Calculated properties

At the PBEsol level, Li2TlCl3 [Immm] shows a directional harmonic mean hole mass ⟨1/m_h*⟩⁻¹ of 0.758 mₑ, an arithmetic mean of the Voigt and Reuss shear moduli of 13.25 GPa, a Hill Young's modulus E_H of 34.56 GPa, a Poisson's ratio (Hill) of 0.304 and a polycrystalline longitudinal sound velocity of 3.376 km s⁻¹. At the AM05 level, CdZrN₂ [R3̄m] (remark: doubtful) shows a directional harmonic mean hole mass ⟨1/m_h*⟩⁻¹ of 0.603 mₑ. According to MS1, KCs₂F₃ [I4/mmm] (remark: doubtful) has a directional harmonic mean hole mass ⟨1/m_h*⟩⁻¹ of 5.998 mₑ. At the PBEsol level, Ag₃AlGa₂S₆ [P31m] (remark: doubtful) shows a directional harmonic mean hole mass ⟨1/m_h*⟩⁻¹ of 0.546 mₑ. According to PBEsol+D3(BJ), MgGa₂Se₂STe [P1] (remark: doubtful) has a directional harmonic mean hole mass ⟨1/m_h*⟩⁻¹ of 0.422 mₑ. At the r²SCAN level, BaAgPO₄ [I4̄] (remark: doubtful) shows a directional harmonic mean hole mass ⟨1/m_h*⟩⁻¹ of 6.596 mₑ. According to r2SCAN+rVV10, Si₃Ge₂Sn [I4̄m2] has a directional harmonic mean hole mass ⟨1/m_h*⟩⁻¹ of 0.143 mₑ. At the LDA level, CaBiAsO₆ [P312] shows a directional harmonic mean hole mass ⟨1/m_h*⟩⁻¹ of 3.639 mₑ. At the r2SCAN+D3(BJ) level, TiSn3S3Se5 [P3m1] shows a directional harmonic mean hole mass ⟨1/m_h*⟩⁻¹ of 0.278 mₑ, an arithmetic mean of the Voigt and Reuss shear moduli of 21.71 GPa, a Hill Young's modulus E_H of 53.87 GPa, a c11 of 124.0 GPa and a c12 of 31.59 GPa. According to PBEsol, In₂TeSSe [Cc] has a directional harmonic mean hole mass ⟨1/m_h*⟩⁻¹ of 0.426 mₑ, an arithmetic mean of the Voigt and Reuss shear moduli of 8.77 GPa, a Hill Young's modulus E_H of 22.05 GPa, a Poisson's ratio (Hill) of 0.257 and a polycrystalline longitudinal sound velocity of 2.431 km s⁻¹. According to mBJ, LuScNb₂O₈ [I4̄m2] has a directional harmonic mean hole mass ⟨1/m_h*⟩⁻¹ of 1.843 mₑ. According to rVV10, TiS₂Br₂ [C2/m] has a directional harmonic mean hole mass ⟨1/m_h*⟩⁻¹ of 2.416 mₑ, an arithmetic mean of the Voigt and Reuss shear moduli of 13.10 GPa, a Hill Young's modulus E_H of 33.59 GPa, a maximum phonon frequency at Γ (simulation cell) of 549.3 cm-1 and a Poisson's ratio (Hill) of 0.282. At the r²SCAN level, CdAl₂SeTe₃ [P1] shows a directional harmonic mean hole mass ⟨1/m_h*⟩⁻¹ of 0.756 mₑ. At the TASK level, Al₃As₂P [P3m1] shows a directional harmonic mean hole mass ⟨1/m_h*⟩⁻¹ of 0.338 mₑ. At the r²SCAN level, Ga₃BP₃Sb [Amm2] shows a directional harmonic mean hole mass ⟨1/m_h*⟩⁻¹ of 0.214 mₑ. At the rVV10 level, Sn3Ge2S10 [P-3m1] shows a directional harmonic mean hole mass ⟨1/m_h*⟩⁻¹ of 1.313 mₑ, an arithmetic mean of the Voigt and Reuss shear moduli of 20.20 GPa, a Hill Young's modulus E_H of 51.48 GPa, a c11 of 116.9 GPa and a c12 of 38.23 GPa. At the PBEsol level, Rb₂K₂OBr₂ [I4/mmm] (remark: doubtful) shows a directional harmonic mean hole mass ⟨1/m_h*⟩⁻¹ of 1.484 mₑ. According to r²SCAN, GaY₄N₅ [Imm2] has a directional harmonic mean hole mass ⟨1/m_h*⟩⁻¹ of 2.432 mₑ. According to N12, calcium metaborate (CaB₂O₄) [Cccm] (remark: doubtful) has a directional harmonic mean hole mass ⟨1/m_h*⟩⁻¹ of 1.459 mₑ. According to r²SCAN, MgGe₂S₂Se [Immm] has a directional harmonic mean hole mass ⟨1/m_h*⟩⁻¹ of 0.143 mₑ. At the r²SCAN level, RbTlO [R3m] (remark: doubtful) shows a directional harmonic mean hole mass ⟨1/m_h*⟩⁻¹ of 2.161 mₑ. At the PBEsol level, KIrSe₂ [P3̄m1] shows a directional harmonic mean hole mass ⟨1/m_h*⟩⁻¹ of 0.896 mₑ, an arithmetic mean of the Voigt and Reuss shear moduli of 34.37 GPa, a Hill Young's modulus E_H of 87.23 GPa, a c11 of 134.8 GPa and a c12 of 47.22 GPa. At the SCAN level, MgZrIrIn [F4̄3m] shows a directional harmonic mean hole mass ⟨1/m_h*⟩⁻¹ of 0.539 mₑ. At the LDA level, CaMgSe₂ [P4/mmm] shows a directional harmonic mean hole mass ⟨1/m_h*⟩⁻¹ of 0.306 mₑ and a ΔE relative to R3̄m of 39.29 meV atom⁻¹.